Formula & System & Method & Remark & Quadrupole coupling C_Q of ⁷¹Ga [MHz] \\
\hline
amorphous InGaZnO4 & Ga atom (bonded to 5 O; 3.95 Å from the defect) at interstitial H (charge -1; as H on metal; nearest metals Zn at 1.6 Å, Ga at 1.7 Å, Zn at 3.0 Å, Zn at 3.2 Å and Ga at 3.3 Å) & LAK on r²SCAN geometries & such values missed their lab check; a learned potential made the glass; usually not the lowest form at this charge & 14.4 \\